Within r2SCAN+U, CaFeRuO4 [P21/m] is found to have a largest atomic moment of 3.87 μB, a magnetisation of 0.15 T and a lead of parallel spins over the best other order of -38 meV per magnetic atom.
Within PBEsol+DMFT at 600 K with a fixed double counting, ThTcSi [No. 129] is found to have a magnetic ions' share of the states at the poorer edge of the gap by DMFT, taken as 0 if there is no gap or a wide band sets it of 0.00 %.
When MnSe2 (Pa-3) is measured, the formation enthalpy is -180.5 kJ/mol (single crystal, 298.15 K, recalculated from 630-760 K with estimated heat capacity, emf). MnSe2 [Pnnm] was studied in r2SCAN, where its energy of formation equals -0.60 eV/atom.
Pt2GaB2 [P-1] was studied in r2SCAN, where its density equals 13.26 g/cm³, its energy above competing phases equals 181 meV/atom, its cohesive energy equals 5.51 eV/atom and its states at Fermi level equals 0.28 per eV per atom.
Within derived from the RPA on the spins' coupling (on r2SCAN+U's orbitals), AlCr7O12 [No. 148] is found to have a lead of the best antiparallel order over parallel spins by the RPA of 54 meV per magnetic atom.
Sc2Mn5 [No. 8] was studied in r2SCAN (remark: the magnetic order is undecided), where its largest atomic moment equals 3.72 μB, its magnetisation equals 0.00 T, its size of the spin polarisation at Fermi level equals 0.00 % and its lead of parallel spins over the best other order equals -226 meV per magnetic atom.
Within G0W0 from r2SCAN, NaScGe2S6 [No. 15] is found to have a theoretical excess of the least direct gap over the band gap by G0W0, before the exciton of 0.00 eV.
The (10-12) surface of Ti2InN [P63/mmc] was studied in r2SCAN, where its work function equals 3.53 eV.
CrTiO4 [No. 9] was studied in HSE06, where its net moment equals 0.33 μB/atom.
Within r2SCAN, Zr2TiO6 [P212121] is found to have a density of 5.28 g/cm³, an energy above competing phases of 58 meV/atom and a cohesive energy of 7.22 eV/atom.
Within r2SCAN, TaMoO [No. 4] is found to have an energy of formation of -1.44 eV/atom.
Within r2SCAN+rVV10, Nb2S5 [R-3m] is found to have a volume of 19.1 Å³/atom.
Within r2SCAN+U, FeRhO3 [R3m] is found to have a volume of 10.7 Å³/atom.
Within r2SCAN, ZnP4 [No. 14] is found to have a net moment of 0.00 μB/atom.
Within a test of r2SCAN+U's magnetic order (no splitting calculated), LiVO2 [No. 141] is found to have a mean altermagnetic splitting in HSE06 of 0.000 eV.
VOF [No. 19] was studied in r2SCAN+U, where its theoretical least direct gap equals 0.74 eV.
Tc2ZnSi3 [No. 5] was studied in r2SCAN, where its density equals 7.38 g/cm³, its energy above competing phases equals 47 meV/atom and its cohesive energy equals 5.10 eV/atom.
Within r2SCAN, Lu2IrO5 [No. 12] (remark: the magnetic order is undecided) is found to have a largest atomic moment of 0.52 μB, a magnetisation of 0.11 T, a size of the spin polarisation at Fermi level of 100 % and a lead of parallel spins over the best other order of 0.2 meV per magnetic atom.
Sc3MgSi [No. 63] was studied in r2SCAN, where its net moment equals 0.34 μB/atom.
BeCN2 [No. 57] was studied in r2SCAN, where its volume equals 9.3 Å³/atom.
CTeO5 [P-1] was studied in r2SCAN+rVV10, where its density equals 4.22 g/cm³, its energy above competing phases equals 140 meV/atom and its cohesive energy equals 4.53 eV/atom.
Within r2SCAN+rVV10, CuInZrTe4 [P4/nmm] is found to have a density of 7.26 g/cm³, an energy above competing phases of 279 meV/atom, a cohesive energy of 3.62 eV/atom and a states at Fermi level of 0.53 per eV per atom.
Within r2SCAN, Cr2Mn2Al [R-3m] is found to have a density of 5.66 g/cm³, an energy above competing phases of 5 meV/atom, a cohesive energy of 3.54 eV/atom and a states at Fermi level of 0.26 per eV per atom.
Within r2SCAN, GaHfF7 [No. 14] is found to have a density of 5.81 g/cm³, an energy above competing phases of 6 meV/atom and a cohesive energy of 5.25 eV/atom.